First-principles data

1. HBr/Y2O3(111) (bixbyite phase, coverage 3.1 nm⁻², clean starting surface), removal of one surface atom as YBr3(g), 1.94 nm² cell: RPBE//r2SCAN+rVV10 (remark: not checked against measurements; a rebuilt layer, which a real surface needn't reach; an upper bound) E_removal (easiest site found, any ligands from the surface) 4.63 eV
2. initially bare (110)-oriented GaAs after a surface uptake of 2.2 × 10¹⁴ HCl/cm², removal of one surface atom as AsCl3(g), 1.35 nm² cell: RPBE//r2SCAN+rVV10 (remark: not checked against measurements; an upper bound) E_removal (easiest site found, any ligands from the surface) 3.93 eV
3. (2×1)-reconstructed Ge(100) carrying one H on every dimer atom and 0.8 adsorbed HF/nm², removal of one surface atom as GeH2(g), 1.28 nm² cell: rev-vdW-DF2//r2SCAN+rVV10 (remark: not checked against measurements; a rebuilt layer, which a real surface needn't reach; an upper bound) E_removal (easiest site found, any ligands from the surface) 3.25 eV
4. hydroxylated MgO(111) with 6.6 of its 13.1 bridging OH groups per nm² replaced by Br, removal of one surface atom as MgBr2(g), 0.92 nm² cell: r2SCAN+rVV10 (remark: not checked against measurements; a rebuilt layer, which a real surface needn't reach; an upper bound) E_removal (easiest site found, any ligands from the surface) 1.89 eV
5. reconstructed (101) surface of α-cristobalite SiO2 with NH2, with 3.7 HCl per nm² adsorbed, removal of one surface atom as H2O(g), 1.63 nm² cell: r2SCAN+rVV10 (remark: not checked against measurements; an upper bound; the surface is metastable, as it has a lower form) E_removal (easiest site found, any ligands from the surface) 5.31 eV
6. hydroxylated monoclinic ZrO2(001), with 7.5 bridging OH per nm², after adsorbing 3.7 HF per nm², removal of one surface atom as H2O(g), 1.07 nm² cell: r2SCAN+rVV10 (remark: not checked against measurements; an upper bound) E_removal (easiest site found, any ligands from the surface) 1.32 eV
7. initially clean anatase TiO2(001) after adsorption of 7.0 HCl/nm², removal of one surface atom as TiCl4(g), 1.28 nm² cell: HSE06//r2SCAN+rVV10 (remark: not checked against measurements; a rebuilt layer, which a real surface needn't reach; an upper bound; the starting surface has a lower form) E_removal (easiest site found, any ligands from the surface) 2.00 eV
8. initially bare diamond(100), with symmetric dimers (2×1), after adsorbing 7.9 O per nm², removal of one surface atom as CO(g), 1.01 nm² cell: RPBE//r2SCAN+rVV10 (remark: not checked against measurements; a rebuilt layer, which a real surface needn't reach; an upper bound; r2SCAN+rVV10's magnetism here may be an artefact) E_removal (easiest site found, any ligands from the surface) 1.85 eV
9. β-Si3N4(10-10) with 6.8 HBr/nm² adsorbed on the bare surface, removal of one surface atom as SiBr4(g), 1.32 nm² cell: RPBE//r2SCAN+rVV10 (remark: not checked against measurements; a rebuilt layer, which a real surface needn't reach; an upper bound) E_removal (easiest site found, any ligands from the surface) -0.40 eV
10. previously adsorbate-free (110) face of rutile-structure GeO2 loaded with 3.7 HCl per square nanometer, removal of one surface atom as H2O(g), 1.07 nm² cell: HSE06//r2SCAN+rVV10 (remark: not checked against measurements; an upper bound; sensitive to the slab's thickness) E_removal (easiest site found, any ligands from the surface) 3.03 eV
11. Si(100)-p(2×2) + 10.2 I/nm², adsorbed on the bare buckled-dimer surface, removal of one surface atom as SiI2(g), 1.18 nm² cell: HSE06//r2SCAN+rVV10 (remark: not checked against measurements; a rebuilt layer, which a real surface needn't reach; an upper bound) E_removal (easiest site found, any ligands from the surface) 0.50 eV
12. initially clean m-WO3(001) after O → 2 Br exchange at 1.8 O sites per nm², removal of one surface atom as WO2Br2(g), 1.08 nm² cell: rev-vdW-DF2//r2SCAN+rVV10 (remark: not checked against measurements; an upper bound) E_removal (easiest site found, any ligands from the surface) 3.16 eV